First-principles data

tetragonal BaCu₂O₂ (I4₁/amd, tetragonal), Cs substituting for Ba, 1 in 6 by r²SCAN0 -> theoretical widest gap near the Fermi level 1.995 eV, theoretical gap between filled and empty levels 1.314 eV, net spin moment of the cell 1 μB, largest spin moment on one atom 0.223 μB
trigonal Cs₂NaMnH₆ (P-3m1, trigonal), neutral vacant H site, 30-atom cell by AM05 -> theoretical widest gap near the Fermi level 1.272 eV, theoretical gap between filled and empty levels 0.000 eV
orthorhombic FrTl₂F₇ (Cmmm, orthorhombic), neutral vacant F site (5-fold site), 30-atom cell by DFT-PBEsol -> theoretical widest gap near the Fermi level 1.885 eV, theoretical gap between filled and empty levels 0.000 eV
tetragonal Fr₂AsOF₅ (I4mm, tetragonal), neutral vacant F site (site 1 of 2), 36-atom cell by DFT (r2SCAN) -> theoretical widest gap near the Fermi level 1.544 eV, theoretical gap between filled and empty levels 1.532 eV